Calculated properties

GGA-PBEsol gives a 6-atom W cluster on bare IrO2(110) (unreacted with the surface) (remark: the same calculation in r2SCAN+rVV10 missed its lab check; may include a change of the surface itself; a larger cell may hold a lower, longer shape; rests on an intact structure that is metastable against reacting with the surface; the thin slab distorts) a heaped or upright form energy, taken relative to the flat-lying form of -0.65 eV.

a mean-field microkinetic model on optB88-vdW//rev-vdW-DF2 (worse than guessing on published processes) gives thermal Cu ALD on Cu(111) using Cu(P(CH3)3)(acac) followed by SiH4 (doses: 10 Pa for 2 s then 100 Pa for 10 s, with 5 s purges, acac: acetylacetonate) (remark: this model missed its lab check; the model has no sink for the precursor's carbon, so any that stays limits growth; unlimited, CVD-like growth from an endless supply of gas, with solid SiO2 favoured) a net number of Cu atoms deposited per unit area per cycle at 100 °C of 57000 atoms/nm².

r²SCAN with HSE06 band edges predicts that the point defect Cl_Se in MgZn7Se8 (F-43m) (ordered alloy, 16e site, 3 Zn + 1 Mg neighbours at a mean 2.47 Å) (remark: this method missed its lab check) has a highest stable charge state of 1 e and a q_min (lowest stable charge state) of 0.00 e.

ωB97M-V/SMD//B3LYP-D4 with 12 explicit outer waters gives the aqueous equilibrium [WO3(H3SiO4)]⁻ + H4SiO4 + H2O ⇌ [WO2(H3SiO4)2(OH)(H2O)]⁻ (ligand, in any protonation state: silicate) (remark: not checked against measurements, and ωB97M-V/SMD's mean absolute error on binding constants is 2.5 log units) a logarithm of the equilibrium constant (log_10 K) at 25 °C of -0.5 and a ΔG°_rxn(25 °C) of 3.0 kJ/mol.

r2SCAN meta-GGA gives a (100)-oriented surface of titanium monosilicide (Pnma) (FeB type, b < c < a, 19.5 Å slab, stepped surface in a 4.99 × 7.26 Å cell, on one of the slab's two faces, Si atom 0.48 Å below the outermost atom) (remark: r2SCAN probably overstates the clean faces' magnetism) a QTAIM atomic charge of -1.07 e, a nearest-neighbor Si-Si distance of 2.384 Å and a local magnetic moment of 0.03 μB.

HSE06 hybrid DFT gives the point defect Sr_Mo in rhombohedral molybdenum disulfide (remark: a further charge may be stable) a highest stable charge state of 0.00 e.

LAK on r²SCAN geometries gives a Ga atom (bonded to 4 O at 1.85 to 1.92 Å) in amorphous In-Ga-O with In:Ga = 3:1 (defect-free, melt-quenched sample 7) (remark: such values missed their lab check; a learned potential made the glass) a gallium-71 quadrupolar coupling C_Q of 14.5 MHz.

r²SCAN+rVV10 on r²SCAN geometries predicts that interstitial Be in organosilicate glass (SiCOH) with a CH3/Si ratio of 2/3 (charge state q = 0, lowest-energy site per supercell, averaged over supercells) (remark: not checked against measurements; the glass is a bond-switching model) has an incorporation energy with respect to bulk Be of 0.83 eV and an insertion energy relative to an isolated Be atom of -3.06 eV.

r²SCAN on HSE06 geometries predicts that the (Si_Ge + Ga_Ge) complex in rutile germanium dioxide (charge +1, spin 1, about Cs symmetry, nucleus: Ga with 6 O at 1.87 to 2.10 Å, part of the defect, 2.1 Å from the atom with the most spin) (remark: the isotropic part lacks core polarization; in a test radical the isotropic part was over 25% off the all-electron value) has an isotropic hyperfine parameter a(⁶⁹Ga) of -29.8 MHz and an anisotropic part (A∥ − a_iso)/2 of the ⁶⁹Ga hyperfine interaction of -0.69 MHz.

r2SCAN meta-GGA gives a free-standing wire, 0.59 nm across and running along [100], of OsAl (Pm-3m) (6 atoms per unit cell, composition Al3Os3) (remark: magnetic here, unlike the bulk, perhaps spuriously; its moments gain little, and may vanish with more k-points) a largest local magnetic moment on any atom of 0.80 μB, a lowest signed atom-resolved magnetic moment (positive along the largest moment) of -0.01 μB and a net total of the atom-resolved magnetic moments (6-atom cell) of 1.85 μB.

r2SCAN meta-GGA gives N substituting for Si at the Si core of an intrinsic (vacancy-type) Frank partial in silicon carbide (P63mc) (4H polytype, b = 1/4[0001], u = ⟨11-20⟩, stacking-fault plane (0001), lowest-energy core model found, linear defect density 1 per 12.3 Å) a nearest-neighbour distance of N in the bulk, charge state +1 of 1.67 Å and a Löwdin charge of N in the bulk, charge state +1 of 0.05 e.

r²SCAN with semicore states gives an O atom (bonded to 2 Ga and 1 Zn at 1.82 to 1.95 Å) in amorphous multicomponent oxide with In, Ga and Zn cations in a mole ratio of 1:2:1 (defect-free, melt-quenched sample 7) (remark: such values missed their lab check; a learned potential made the glass) an electric quadrupole coupling constant C_Q of the O-17 nucleus of -4.92 MHz.

r²SCAN+rVV10//rev-vdW-DF2 predicts that H2O* → OH* + H* on Ir(211) with 1.6 hfac ligands per nm² preadsorbed (1.82 nm² cell, hfac: hexafluoroacetylacetonate) (remark: the same calculation in rev-vdW-DF2 missed its lab check on clean surfaces' barriers) has an ETS − EIS, with the adsorbed reactant as initial state of 1.02 eV and a reverse activation barrier from the separately adsorbed products of 1.34 eV.

RPBE + transition-state theory with r²SCAN vibrations predicts that tungsten disilicide (I4/mmm) (stoichiometric compound) (remark: the same calculation in r2SCAN missed its lab check on diffusion in compounds; may not be converged with the cell's size; a lower path may exist) has an Ea of the formula-unit net-transport diffusivity (not tracer) at 300 °C, ⊥ c of 5.92 eV, a lg(D⊥c/(cm²/s)) for net, non-tracer transport of complete formula units, T = 100 °C of -78.5, a lg(D⊥c/(cm²/s)) for net, non-tracer transport of complete formula units, T = 300 °C of -50.6 and a lg(D⊥c/(cm²/s)) for net, non-tracer transport of complete formula units, T = 400 °C of -42.9.

HISS gives the (Va_C + Sn_C) complex in carbon (Fd-3m) (spin-polarized, total moment 1 μB at charge state +1 and 2 μB at charge state 0) (remark: such values missed their lab check) a vertical optical emission energy, conduction band to defect, charge +1 before capture of 5.28 eV, a vertical optical ionization energy, electron to the conduction band, initial charge state 0 of 5.38 eV, a vertical luminescence energy for valence-band hole capture, initial defect charge 0 of 0.63 eV and a vertical hole photoionization energy of the defect in charge state +1 of 0.74 eV.

LC-ωPBE-D3(BJ)/SMD//B3LYP-D4 gives the aqueous reaction SiF3(SiH3) + HOCl → HCl + SiF3(OSiH3) (undissociated molecules at 1 mol/L in pure water, no explicit solvent) (remark: checked against only a few measurements) a G(products) − G(reactants) at 25 °C of -442.4 kJ/mol.

BEEF-vdW on rev-vdW-DF2 geometries predicts that an ordered monolayer of the carboxylic acid C12H25NO2 (R-COOH → RCOO* + H*, R = 11-aminoundecyl, H* on a surface anion) on α-Al2O3 (surface orientation (0001), no adsorbates) (2.56 × 10¹⁴ molecules/cm², 1 per cell) (remark: this kind of calculation missed its lab check; such changes were mostly too negative) has a change in work function after coating, taken as the vacuum-level step with band bending neglected of -0.80 eV.

RPBE gives scandium trialuminide (Pm-3m) (L12 structure, P = 8 GPa held constant, [111] uniaxial tension, other stresses relaxed, stress and strain zeroed at the hydrostatic state) a tensile Cauchy stress σ at a strain of 1% of 2.17 GPa, a tensile Cauchy stress σ at a strain of 2.5% of 5.13 GPa, a tensile Cauchy stress σ at a strain of 5% of 9.35 GPa, a tensile Cauchy stress σ at a strain of 7.5% of 12.8 GPa, a tensile Cauchy stress σ at a strain of 10% of 15.7 GPa and a tensile Cauchy stress σ at a strain of 12.5% of 18.1 GPa.

RPBE//r²SCAN+rVV10 predicts that the reaction N-H* + ZrCl4 → N-ZrCl3* + HCl (first ligand exchange) on TiN(111) capped by a complete NH layer occupying the next N layer's sites (surface supercell of 0.93 nm²) (remark: not checked against measurements) has an adsorption energy before reaction (negative if bound) of 0.32 eV, an overall reaction energy, from separated reactants to separated products of 0.09 eV, a reaction energy ΔE, separated reactants → adsorbed products (before desorption) of 0.05 eV and an energy required to desorb the gaseous product of 0.04 eV.

optB88-vdW//rev-vdW-DF2 predicts that the reaction AlH3(N(CH3)3)* → AlH3* + N(CH3)3* on Al/Ni-terminated NiAl(110) precovered with 2.4 dmap per nm² (1.64 nm² cell, dmap: 1-dimethylamino-2-propoxide) (remark: the same calculation in rev-vdW-DF2 missed its lab check on clean surfaces' barriers; the layer has a lower arrangement that the search missed; the barrier may be far too high, as the path may not begin at the reactant's lowest pose) has an ETS − EIS, with the adsorbed reactant as initial state of 0.98 eV.

G0W0@ωB97X-D3(BJ)//ωB97X-D3(BJ) gives gaseous PO2F (name: fluorodioxophosphorus) an EB of occupied level 7 (numbered from the HOMO, degenerate levels grouped) of 18.9 eV.

r2SCAN meta-GGA gives the (Cu_i + Ca_Hf) complex in monoclinic hafnium oxide (q = -3) (remark: such values missed their lab check, which had only other elements) a Hf 4f XPS binding energy shift from the pristine host (initial-state approximation, one atom 3.1 Å away from the defect center) of -1.09 eV, a Hf 4f XPS binding energy shift from the pristine host (initial-state approximation, one atom 3.3 Å away from the defect center) of -0.57 eV, a Hf 4f XPS binding energy shift from the pristine host (initial-state approximation, one atom 3.5 Å away from the defect center) of -0.99 eV and a Hf 4f XPS binding energy shift from the pristine host (initial-state approximation, one atom 4.0 Å away from the defect center) of -0.78 eV.

rev-vdW-DF2//r²SCAN+rVV10 gives the etch step *TiF + *O + HF(g) + H2O(g) → *TiF-F + *O-H + H2O(g), where F is shared with Ti (HF splitting its H-F bond over TiF and O, with H2O as the proton's relay) on anatase TiO2(101), fluorinated, with 5.2 terminal F and 5.2 bridging F nm⁻² (at a site with one Ti that starts bonded to O at 1.86, O at 1.93, O at 1.93, O at 1.96, O at 2.00 and F at 1.98 Å, 1.16 nm² cell) (remark: not checked against measurements; an adsorbed atom ends beneath the surface) a reaction energy ΔE at the most favourable site found (isolated reactants to isolated products) of 0.45 eV.

transition-state theory on r²SCAN+rVV10 predicts that one triplet O2 molecule in Ga2O3 (amorphous) (at one supercell's bottleneck, with a closest O–Ga contact of 2.16 Å and its centre 1.44 Å from the nearest atom of the empty host) (remark: not checked against measurements; a learned potential made the glass; bonds of the glass change; the search can miss sites where the gas takes an electron or reacts; the gas only turns or shifts at the saddle; the gas is partly an ion, which semilocal DFT favours; some of the gas's spin passes to the glass; the barrier is only a lower bound for its path; a lower path may be missing; uncertain by an order of magnitude or more; a real film may be far more permeable) has a log₁₀ gas permeability in mol·m/(m²·s·Pa), that cell, dilute limit, 25 °C of -75.2, a log₁₀ gas permeability in mol·m/(m²·s·Pa), that cell, dilute limit, 200 °C of -53.1 and a log₁₀ gas permeability in mol·m/(m²·s·Pa), that cell, dilute limit, 400 °C of -41.9.